compound  space group  system  functional  remark  bulk modulus K [GPa]  expt.
Ag3NbS2Se2  Cmm2, no. 35  -  PBEsol  -  28  -
V3MoC4  P4/mmm, no. 123  -  HSEsol  -  369  -
VSn  P213, no. 198  fixed VGe cell  PET-OMat-S (machine-learned potential)  -  293  -
MgZn6S6Se  R3m, no. 160  -  PET-OMat-S+D3(BJ) (machine-learned potential)  -  71  -
BaRu2SbP  I4mm  on the lattice of BaRu2AsP  PBEsol  -  108  -
CrCo3  Pmmm, no. 47  -  MACE-MPA-0 (machine-learned potential)  -  217  -
FePtNiSi3  Pmm2, no. 25  -  PBEsol  -  192  -
RhAg3Cu4  I4/mmm, no. 139  -  PBEsol  -  156  -
CsRbCa2As2  P4mm, no. 99  -  PET-OMat-S (machine-learned potential)  -  20  -
InGa3Al3As7  R3m, no. 160  -  PBEsol  -  68  -
SiSb3  R-3m  -  PET-MAD-S 1.6 (machine-learned potential)  -  31  -
Si3Ge2Sn  I-4m2, no. 119  -  PBEsol  -  74  -
Fe3Co2Ni5  P3m1, no. 156  -  EAM (force field)  -  151  -
MgCd4SSe4  R3m  -  PET-OMat-S (machine-learned potential)  -  46  -
Zr4TaC4  I4/m, no. 87  -  PET-OMAD-S (machine-learned potential)  -  182  -
Cr3GaN  Cmcm, no. 63  fixed Ti3GaN cell  MACE-MPA-0 (machine-learned potential)  -  54  -
Ni3Cu3Ga2  Pmmm, no. 47  -  r2SCAN  -  179  -
Fe2NiPd  P4/nmm, no. 129  -  PET-OMat-S (machine-learned potential)  -  170  -
Nb5Cu2  I4/mmm, no. 139  -  PET-OMat-S (machine-learned potential)  -  160  -
KScTe2  R-3m  -  AM05  -  31  -
Co3Cu4  R3m, no. 160  -  PET-OMat-S (machine-learned potential)  -  162  -
RbUF6  R-3, no. 148  -  LDA+U  doubtful  24  -
NbVSe4  Pm, no. 6  -  rVV10  -  43  -
BaAuSn  Pmmm, no. 47  -  PBEsol  -  45  -
gadolinium gallium garnet (Gd3Ga5O12)  -  -  PBEsol  -  167  bulk modulus = 171.9 GPa (garnet, single crystal, 298 K, Hill average of single-crystal constants, adiabatic, ultrasonic pulse)
Pt2ZnGa2  P-3m1, no. 164  -  PET-OMat-S (machine-learned potential)  -  130  -
Rh5Al3  Cmmm, no. 65  -  MACE-MPA-0 (machine-learned potential)  -  214  -
HfPt2S3Se3  P3m1  -  r2SCAN+D3(BJ)  -  45  -
Sn5Si8C  R3m, no. 160  -  SevenNet-0 (machine-learned potential)  doubtful: it relaxed to a cell whose proportions differ from the given one's by over 8%  57  -
TaSn3SSe7  P3m1  -  r2SCAN+D3(BJ)  -  36  -
Ru4SiGe  Pmc21, no. 26  -  r2SCAN  -  265  -
Pt5ZnSi  P4/mmm, no. 123  -  SG4  -  240  -